Computed values

Task: estimate the DFT (LDA) result for Zn2STe(11-20) surface [R3m, rhombohedral] (film 4.0 angstroms in thickness).
Answer: theoretical direct gap Eg,dir 3.009 eV

Task: estimate the DFT (LDA) result for the (11-20) surface of InGa2SbAs2 [P3m1] (4.2 Å film).
Answer: surface energy 0.55 J m-2

Q: What does DFT (r2SCAN) give for Cd4TeSSe2 [Cm, monoclinic]?
A: The mean interatomic distance between sulfur and its 4 nearest neighbouring atoms is 2.591 Å and the mean interatomic distance between tellurium and its 4 nearest neighbouring atoms is 2.788 Å.

Q: What does MACE-MPA-0 (machine-learned potential) give for BeCoNiGe [F-43m, cubic]?
A: The bulk modulus B is 199 GPa.